According to SCAN, MgCr2O4 [Fd-3m] (remark: not the ground state) has a magnetic moment per atom of 0.86 Bohr magnetons per atom.
According to PBE, cubic perovskite barium ruthenate [#221] has a density of electronic states g(E) within roughly 0.2 eV on either side of the Fermi level of 0.440 states/eV per atom, a spin polarization near the Fermi level of -6.64 %, a Voigt–Reuss–Hill shear modulus of 83.72 GPa, a modulus of elasticity (Hill average) of 211.3 GPa, a c11 of 256.4 GPa and a c12 of 93.81 GPa.